First-principles data

Ti2ZrC3 (P-3m1)
functional: DFT (PBE)
heat of formation: -0.9 eV atom⁻¹